Simulation summary

Calculations on the reaction Si2H5* + H* → SiH2* + SiH4(g) (elimination from an adsorbed fragment; the group's SiH3 leaves with the other site's H) at two neighbouring rebonded atoms at a step's foot (Si-Si2H5 and Si-H) on otherwise H-covered Si(001)-2×1 with rebonded SB steps (4.73 nm² cell) with transition-state theory on rev-vdW-DF2//r2SCAN+rVV10 (remark: not checked against measurements) yield a log10 of the rate constant of crossing the barrier in s⁻¹ (400 °C) of -6.7, a log10 of the rate constant of crossing the barrier in s⁻¹ (600 °C) of -2.4, a log10 of the rate constant of crossing the barrier in s⁻¹ (800 °C) of 0.2 and a log10 of the rate constant of crossing the barrier in s⁻¹ (1000 °C) of 2.0.
Calculations on the reaction Si3H8(g) + H* → SiH3* + Si2H6(g) (exchange with a surface group; the molecule's Si atom gives one of its own H atoms to the leaving group, and takes the surface's) at a surface Ge atom next to Si on (2×1) phase of H-covered Si(001) (lateral cell area of 2.36 nm²) with transition-state theory on ωB97M-V//r2SCAN+rVV10 (remark: not checked against measurements) yield a log10 of the rate constant of crossing the barrier in s⁻¹ (from the adsorbed state, 800 °C) of 4.2 and a log10 of the rate constant of crossing the barrier in s⁻¹ (from the adsorbed state, 1000 °C) of 5.5.
With transition-state theory on rev-vdW-DF2//r2SCAN+rVV10, we obtain for the reaction O-H* + O-BCl2* → (O)2BCl* + HCl (later ligand exchange; following O-H* + BCl3 → O-BCl2* + HCl; the grafted B is bonded to one O of the surface) on hydroxylated α-Al₂O₃ substrate, (0001) face, bridging OH site density 15.3 nm⁻² (lateral cell area of 1.37 nm²) (remark: r2SCAN+rVV10 missed its lab check on barriers) a log10 of the rate constant of crossing the barrier in s⁻¹ (100 °C) of 6.9, a log10 of the rate constant of crossing the barrier in s⁻¹ (200 °C) of 8.1, a log10 of the rate constant of crossing the barrier in s⁻¹ (300 °C) of 8.8 and a log10 of the rate constant of crossing the barrier in s⁻¹ (400 °C) of 9.4.
Calculations on the reaction O-Hf(C5H5)2Cl* + H2O → O-Hf(C5H5)2(OH)* + HCl (co-reactant's ligand exchange; following O-H* + HfCp2Cl2 → O-Hf(C5H5)2Cl* + HCl; the grafted Hf is bonded to one O of the surface) on alpha-cristobalite SiO₂ (101) surface, single silanol coverage 4.9 /nm² (lateral cell area of 1.63 nm²) with transition-state theory on rev-vdW-DF2//r2SCAN+rVV10 (remark: r2SCAN+rVV10 missed its lab check on barriers; a higher saddle may lie on the way; the products lie above the transition state) yield a log10 of the rate constant of crossing the barrier in s⁻¹ (from the adsorbed state, 300 °C) of 4.5 and a log10 of the rate constant of crossing the barrier in s⁻¹ (from the adsorbed state, 400 °C) of 5.7.
Calculations on the reaction GeH3* → GeH2* + H* (decomposition of an adsorbed fragment; the group's H moves to a surface Si atom that is three or more bonds from its site, and its Ge atom bonds to a surface Si atom that is bonded to its site) at the two atoms of one dimer (Si-GeH3 and Si-H) on otherwise clean Si(001)-2×1 with one C atom occupying the closest equivalent top site that is not bonded to the site (lateral cell area of 2.36 nm²) with transition-state theory on RPBE//r2SCAN+rVV10 (remark: r2SCAN+rVV10 missed its lab check on barriers; a bare dimer is flat rather than buckled in some state; a higher saddle may lie on the way; a spin crossing wasn't calculated; a structure isn't fully relaxed) yield a log10 of the rate constant of crossing the barrier in s⁻¹ (400 °C) of 5.0, a log10 of the rate constant of crossing the barrier in s⁻¹ (600 °C) of 6.7, a log10 of the rate constant of crossing the barrier in s⁻¹ (800 °C) of 7.7 and a log10 of the rate constant of crossing the barrier in s⁻¹ (1000 °C) of 8.4.
With transition-state theory on r2SCAN+rVV10, we obtain for the reaction N-H* + Zr(NEtMe)4 → N-Zr(NEtMe)3* + HNEtMe (first ligand exchange) on β-Si₃N₄(0001) substrate with reactive-site densities of 6.0 NH₂/nm² and 6.0 NH/nm² (lateral cell area of 1.50 nm²) (remark: this method missed its lab check on barriers) a log10 of the rate constant of crossing the barrier in s⁻¹ (from the adsorbed state, 100 °C) of 3.6, a log10 of the rate constant of crossing the barrier in s⁻¹ (from the adsorbed state, 200 °C) of 5.4, a log10 of the rate constant of crossing the barrier in s⁻¹ (from the adsorbed state, 300 °C) of 6.7 and a log10 of the rate constant of crossing the barrier in s⁻¹ (from the adsorbed state, 400 °C) of 7.5.
With transition-state theory on r2SCAN+rVV10, we obtain for the reaction SiCl2(g) + H* → SiHCl2* (insertion in a surface bond) at a surface Si atom on H-terminated Si₀.₇₅Ge₀.₂₅(001)-(2×1) at the in-plane lattice parameter of Si (−1.0% strain) (lateral cell area of 2.36 nm²) (remark: not checked against measurements; one random arrangement of the alloy) a log10 of the rate constant of crossing the barrier in s⁻¹ (from the adsorbed state, 800 °C) of 9.6 and a log10 of the rate constant of crossing the barrier in s⁻¹ (from the adsorbed state, 1000 °C) of 10.0.
With transition-state theory on r2SCAN+rVV10, we obtain for the reaction MoCl5 → MoCl4* + Cl* (dissociative adsorption) on Co(0001) surface, no adsorbates or surface termination groups (lateral cell area of 0.84 nm²) (remark: this method missed its lab check on barriers; a higher saddle may lie on the way; a lower path may exist; the saddle covers only a later part of the step; the saddle may be that of another motion) a log10 of the rate constant of crossing the barrier in s⁻¹ (from the start of the path, 100 °C) of 11.8, a log10 of the rate constant of crossing the barrier in s⁻¹ (from the start of the path, 200 °C) of 11.9, a log10 of the rate constant of crossing the barrier in s⁻¹ (from the start of the path, 300 °C) of 12.0 and a log10 of the rate constant of crossing the barrier in s⁻¹ (from the start of the path, 400 °C) of 12.1.